Calculated properties

compound, space group, system, method, remark, result
LiNd(SeO4)2, P-1, -, r²SCAN, -, average volume per atom 13.7 Å³/atom
(01-12)-oriented Ti3N2 surface, R-3c, -, GGA-PBEsol, -, surface energy per unit area 2.41 J/m²
BaIn, R-3m, -, r²SCAN+rVV10, -, magnetic moment 0.00 μB/atom
(100)-oriented ordered W0.125Mo0.875 surface, P4/mmm, -, the study of adsorption in HSE06 (starting from r²SCAN's structures), on one of two sides that nearly tie, H adsorption energy (HSE06) -0.893 eV
ordered BeTe0.6Se0.4, C2, -, HSE, -, theoretical smallest valence-to-conduction band separation at the same k-point 3.27 eV; theoretical fundamental gap including spin–orbit effects 2.63 eV
(001)-oriented VTe2I2 surface, C2/m, -, r²SCAN+D4, -, ionization energy 5.34 eV
Pd4Sn3, I4/mmm, -, r²SCAN, -, density ρ 10.35 g cm⁻³; energy relative to competing phases 124 meV atom⁻¹; cohesive energy 4.13 eV per atom; D(EF) 0.34 per eV per atom
LiNbO3-type LiTaO3, -, "ion: O, by: vacancy, directions: 3", a learned potential (on structures that it relaxed and DFT didn't), -, MLIP migration energy for three-dimensional vacancy-mediated O diffusion 0.98 eV
(130)-oriented ThSn2 surface, Cmcm, -, r²SCAN, -, surface energy per unit area 0.97 J/m²
LiNbF6, R-3, -, r²SCAN+rVV10, -, elastic shear modulus 23 GPa; elastic modulus (E) 51 GPa
Sc17Ir6WO36, P1, -, r²SCAN, -, elastic shear modulus 62 GPa; elastic modulus (E) 168 GPa
Zn5Se4S, R3m, -, G₀W₀@r²SCAN (with r²SCAN's spin-orbit coupling added), -, theoretical energy difference between the lowest direct and fundamental quasiparticle gaps (G₀W₀ including spin–orbit coupling) 0.00 eV
(102)-oriented ZnGa2SiSb4 surface, I-42m, -, "HSE06, as a correction to r²SCAN+rVV10", -, IP_HSE06 4.83 eV; hybrid-functional (HSE06) electron affinity at the most stable facet 3.83 eV
Li2TmPd2, I4/mmm, -, r²SCAN, 4f levels left out, theoretical band gap Eg 0.00 eV
YFe2B2, I4/mmm, -, r²SCAN, -, density ρ 6.20 g cm⁻³; energy relative to competing phases 44 meV atom⁻¹; cohesive energy 5.51 eV per atom; D(EF) 0.33 per eV per atom
(210)-oriented MgNi27Si26 surface, Pm-3m, no spin, r²SCAN, -, surface energy per unit area 0.80 J/m²